Q: What does HISS+SOC give for MgMn4Sn [#216]?
A: The volume per atom is 13.4 Å³/atom.

Task: estimate the PBEsol result for Y3TiRu4 [#123] (remark: without LO-TO splitting).
Answer: highest phonon wavenumber at q = 0 (without LO–TO splitting) 284 cm⁻¹

Q: What does PET-OMat-S (machine-learned potential) give for MgNa2SnSSe3 [#8]?
A: The B_0 is 29 GPa.

Task: estimate the r2SCAN+D3(BJ) result for ZrSnS2Se2 [#6] (external pressure of 6 GPa).
Answer: unit-cell parameter a 5.582 Å, lattice constant b 3.647 Å, unit-cell parameter c 6.399 Å, mass density 5.510 g cm⁻³, average nearest-neighbour interatomic distance 2.564 Å and mean bond length between the Zr site and its 6 nearest neighbours 2.606 Å